Computed values

1. interface of Ge with Ge1−xSnx (x = 0.0625), pseudomorphic on Ge0.9375Sn0.0625(001): HSE06 + spin-orbit coupling electron barrier from the first layer into the second -0.101 eV, hole barrier from the first layer into the second -0.0224 eV, computed first layer's gap 0.606 eV, computed second layer's gap 0.482 eV
2. InAs0.375P0.625/InP on In0.5Al0.5As(001): HSE06 + spin-orbit coupling electron barrier from the first layer into the second 0.175 eV, hole barrier from the first layer into the second 0.257 eV, computed first layer's gap 0.958 eV, computed second layer's gap 1.39 eV
3. interface of Al0.3125Ga0.6875P0.75Sb0.25 with AlxGa1−xAs (x = 0.9375), pseudomorphic on AlAs0.625P0.375(110): HSE06 + spin-orbit coupling electron barrier from the first layer into the second -0.145 eV, hole barrier from the first layer into the second 0.412 eV, computed first layer's gap 1.56 eV, computed second layer's gap 1.83 eV
4. interface of InxAl1−xAs (x = 0.9375) with In0.25Al0.5Ga0.25Sb, pseudomorphic on In0.0625Ga0.9375Sb(110): HSE06 + spin-orbit coupling electron barrier from the first layer into the second 1.27 eV, hole barrier from the first layer into the second -0.528 eV, computed first layer's gap 0.281 eV, computed second layer's gap 1.02 eV
5. interface of GaAs with Al0.8125Ga0.1875As0.125P0.875, pseudomorphic on GaAs(001): HSE06 + spin-orbit coupling electron barrier from the first layer into the second -0.196 eV, hole barrier from the first layer into the second 0.735 eV, computed first layer's gap 1.30 eV, computed second layer's gap 1.84 eV
6. interface of InxGa1−xP (x = 0.625) with In0.875Ga0.125As0.125P0.875, pseudomorphic on AlP0.4375Sb0.5625(001): HSE06 + spin-orbit coupling electron barrier from the first layer into the second -0.160 eV, hole barrier from the first layer into the second 0.0432 eV, computed first layer's gap 1.40 eV, computed second layer's gap 1.28 eV
7. interface of GaN with InxGa1−xN (x = 0.125), pseudomorphic on Al0.1875Ga0.8125N(0001): HSE06 + spin-orbit coupling electron barrier from the first layer into the second -0.362 eV, computed first layer's gap 3.25 eV, computed second layer's gap 2.73 eV
8. interface of InxGa1−xP (x = 0.875) with In0.8125Al0.1875As0.9375P0.0625, pseudomorphic on InP(001): HSE06 + spin-orbit coupling electron barrier from the first layer into the second -0.192 eV, hole barrier from the first layer into the second -0.353 eV, computed first layer's gap 1.35 eV, computed second layer's gap 0.801 eV
9. interface of SrZrxTi1−xO3 (x = 0.25) with KNbO3, pseudomorphic on SrTiO3(001): a dielectric-dependent hybrid + spin-orbit coupling (remark: this method failed a lab check: barrier for electrons) electron barrier from the first layer into the second -0.662 eV
10. interface of InP with MgS, pseudomorphic on In0.25Ga0.75As(110): HSE06 + spin-orbit coupling (remark: this method failed a lab check: barrier for electrons) electron barrier from the first layer into the second 0.745 eV
11. interface of Ge with HgxMg1−xS (x = 0.3125), pseudomorphic on Ge(110): HSE06 + spin-orbit coupling (remark: this method failed a lab check: barrier for electrons) electron barrier from the first layer into the second -0.232 eV
12. interface of InxAl1−xAs (x = 0.625) with In0.3125Al0.1875Ga0.5As0.5Sb0.5, pseudomorphic on In0.375Al0.625As(001): HSE06 + spin-orbit coupling electron barrier from the first layer into the second 0.213 eV, hole barrier from the first layer into the second -0.598 eV, computed first layer's gap 1.17 eV, computed second layer's gap 0.783 eV
13. In0.9375Ga0.0625As0.9375Sb0.0625/In0.8125Al0.1875As0.75Sb0.25 on InAs(001): HSE06 + spin-orbit coupling electron barrier from the first layer into the second 0.309 eV, hole barrier from the first layer into the second -0.0753 eV, computed first layer's gap 0.202 eV, computed second layer's gap 0.436 eV
14. interface of GaAs with Al0.625Ga0.375As0.5P0.5, pseudomorphic on GaAs(001): HSE06 + spin-orbit coupling electron barrier from the first layer into the second 0.0607 eV, hole barrier from the first layer into the second 0.522 eV, computed first layer's gap 1.30 eV, computed second layer's gap 1.89 eV
15. interface of Si1−xGex (x = 0.59375) with Si1−xGex (x = 0.15625), pseudomorphic on Si(001): HSE06 + spin-orbit coupling electron barrier from the first layer into the second -0.167 eV, hole barrier from the first layer into the second 0.455 eV, computed first layer's gap 0.713 eV, computed second layer's gap 1.00 eV
16. interface of ZnxCd1−xSe (x = 0.375) with Hg0.125Zn0.5625Cd0.1875Mg0.125Se0.75Te0.25, pseudomorphic on InP(001): HSE06 + spin-orbit coupling electron barrier from the first layer into the second 0.209 eV, hole barrier from the first layer into the second -0.355 eV, computed first layer's gap 1.62 eV, computed second layer's gap 1.47 eV
17. interface of GaAs with In0.3125Al0.3125Ga0.375As, pseudomorphic on GaAs(001): HSE06 + spin-orbit coupling electron barrier from the first layer into the second 0.0220 eV, hole barrier from the first layer into the second 0.0467 eV, computed first layer's gap 1.30 eV, computed second layer's gap 1.37 eV
18. interface of AlxGa1−xN (x = 0.375) with AlxGa1−xN (x = 0.1875), pseudomorphic on GaN(0001): HSE06 + spin-orbit coupling electron barrier from the first layer into the second -0.220 eV, computed first layer's gap 3.88 eV, computed second layer's gap 3.57 eV
19. Zn0.4375Cd0.5625Se/Zn0.4375Cd0.3125Mg0.25Se0.5625Te0.4375 on InP(001): HSE06 + spin-orbit coupling electron barrier from the first layer into the second 0.559 eV, hole barrier from the first layer into the second -0.479 eV, computed first layer's gap 1.68 eV, computed second layer's gap 1.76 eV
20. In0.8125Al0.1875P/InP on InP(001): HSE06 + spin-orbit coupling electron barrier from the first layer into the second -0.250 eV, hole barrier from the first layer into the second -0.0412 eV, computed first layer's gap 1.68 eV, computed second layer's gap 1.38 eV
21. GaAs/GaAs0.6875P0.3125 on GaAs(001): HSE06 + spin-orbit coupling electron barrier from the first layer into the second 0.163 eV, hole barrier from the first layer into the second 0.0825 eV, computed first layer's gap 1.30 eV, computed second layer's gap 1.55 eV
22. In0.75Al0.1875Ga0.0625As/In0.4375Al0.3125Ga0.25As0.875Sb0.125 on InP(001): HSE06 + spin-orbit coupling electron barrier from the first layer into the second 0.269 eV, hole barrier from the first layer into the second -0.0368 eV, computed first layer's gap 0.765 eV, computed second layer's gap 0.998 eV
23. interface of GaAs1−xPx (x = 0.5625) with AlAs1−xPx (x = 0.3125), pseudomorphic on GaAs(110): HSE06 + spin-orbit coupling electron barrier from the first layer into the second -0.164 eV, hole barrier from the first layer into the second 0.483 eV, computed first layer's gap 1.66 eV, computed second layer's gap 1.98 eV
24. interface of GaAs1−xPx (x = 0.75) with AlAs1−xPx (x = 0.5), pseudomorphic on GaAs0.25P0.75(001): HSE06 + spin-orbit coupling electron barrier from the first layer into the second -0.554 eV, hole barrier from the first layer into the second 0.410 eV, computed first layer's gap 2.09 eV, computed second layer's gap 1.94 eV